Computed values

PET-MAD (a learned potential) run on I hopping along NH(for O)-Ge(for Si⁴⁺)-O in amorphous SiO2, model A (around 116: Si-O-Si 154° and 141°) finished: formation energy relative to the atom in crystalline Si = -0.805 eV, migration barrier = 1.57 eV
PET-MAD (a learned potential) run on Tl jump along Si⁰–Si³⁺–O at Si(001)/SiO2 with interface roughness (entry 19, d_Si–Si = 2.35 Å, θ_Si–O–Si = 140°) finished: formation energy relative to the atom in crystalline Si = 2.79 eV, migration barrier = 1.72 eV
PET-MAD (a learned potential) run on N hopping along O-Al(for Si⁴⁺)-O at a Si(110)/SiO2 interface, model A (around 29: Si-O-Si 143° and 157°) at -1.2% strain finished: formation energy relative to the atom in crystalline Si = 3.54 eV, energy change in the hop = 0.646 eV
HSE06 (CP2K, on a learned potential's structure, mesh: 2) run on Pb making the Si(0)-Si(+3)-O diffusion jump at the (001)-oriented Si/SiO2 boundary subjected to +3.0% strain (structural model A, entry no. 5: 2.33 Å Si-Si bond, 131° Si-O-Si angle) finished: formation energy relative to the atom in crystalline Si = 2.61 eV, energy change in the hop = 0.631 eV
DFT-HSE06 run on Si³⁺–O–Ge pathway for Si migration with germanium in place of Si⁴⁺ in model A of the Si(110)–SiO2 interface (across 1, θ(Si–O–Si) = 125°, strain ε = -0.1%) finished: formation energy relative to the atom in crystalline Si = 3.46 eV, energy change in the hop = -1.23 eV
r2SCAN (VASP, on a learned potential's structure) run on sulfur diffusion step in non-crystalline SiO2 following O–Si⁴⁺–CH2 (structural model E, CH2 substituting for O, around 31: Si–O–Si = 120° and 120°) finished: formation energy relative to the atom in crystalline Si = 0.904 eV, migration barrier = 1.22 eV
DFT-HSE06 run on oxygen migration via Si⁰–Si¹⁺–O in Si(111)/SiO2 interface model E (entry 21: d(Si–Si) = 2.38 Å, ∠Si–O–Si = 127°) at a strain of -1.5% finished: formation energy relative to the atom in crystalline Si = -0.843 eV, energy change in the hop = 5.16 eV, migration barrier = 5.16 eV
r2SCAN (VASP, on a learned potential's structure, spin orbit: False) run on Bi hop at Si(111)/SiO2 (interface model A, ε = -3.8%, path Ge→O→Si⁴⁺, Ge in place of Si³⁺, across bridge 33, θ(Si-O-Si) = 149°) finished: formation energy relative to the atom in crystalline Si = 1.52 eV, energy change in the hop = 5.84 eV
PET-MAD (a learned potential) run on Si hopping along NH(for O)-Si⁴⁺-NH(for O) at a Si(001)/SiO2 interface, model A (around 19: Si-O-Si 144° and 155°) finished: formation energy relative to the atom in crystalline Si = 3.02 eV, energy change in the hop = 0.664 eV
DFT-HSE06 run on Si diffusion along the Si⁰-Si³⁺-O path with its Si⁰ replaced by B at the SiO2/Si(001) interface (model A, entry 25, Si-Si bond length 2.34 Å, Si-O-Si bond angle 140°) finished: formation energy relative to the atom in crystalline Si = 2.76 eV, energy change in the hop = -0.743 eV, migration barrier = 0.957 eV
HSE06 (VASP, on a learned potential's structure) run on Be diffusing in a-SiO2 along the O-Si⁴⁺-O path (model E, site 141, Si-O-Si bond angles of 164° and 120°) finished: formation energy relative to the atom in crystalline Si = 0.573 eV, migration barrier = 1.13 eV
PET-MAD (a learned potential) run on a-SiO2 (model C, ε = +2.0%) with O hopping via Ge-BH-Si⁴⁺ across site 48 (Ge substituting for Si⁴⁺, BH for O, θ(Si-O-Si) = 166°) finished: formation energy relative to the atom in crystalline Si = -0.0497 eV, energy change in the hop = -1.09 eV
HSE06 (VASP, on relaxed structures, force limit: 0.02) run on interfacial P jump in Si(110)/SiO2 (model C, O-Si⁴⁺-O route around site 5, ∠Si-O-Si 129°/154°, strain ε = +2.4%) finished: formation energy relative to the atom in crystalline Si = 2.95 eV, energy change in the hop = -0.499 eV
r2SCAN (CP2K, on a learned potential's structure) run on Ge jump along Si(0)–C–O with C in place of Si(II) at the SiO2/Si(001) interface (model B, entry 12, d(Si–Si) = 2.34 Å, θ(Si–O–Si) = 138°, strain ε = +4.0%) finished: formation energy relative to the atom in crystalline Si = 2.54 eV, energy change in the hop = -2.87 eV
PET-MAD (a learned potential) run on O hopping along Si³⁺-O-Ge(for Si³⁺) at a Si(110)/SiO2 interface, model D (across 13: Si-O-Si 137°) finished: formation energy relative to the atom in crystalline Si = 4.72 eV, energy change in the hop = -0.0812 eV
r2SCAN (VASP, on a learned potential's structure) run on silicon migration pathway O–Si(IV)–O at the interface between (111) silicon and SiO2 (model A, around site 16, 139° and 152° Si–O–Si angles) finished: formation energy relative to the atom in crystalline Si = 4.22 eV, energy change in the hop = 0.575 eV, migration barrier = 2.47 eV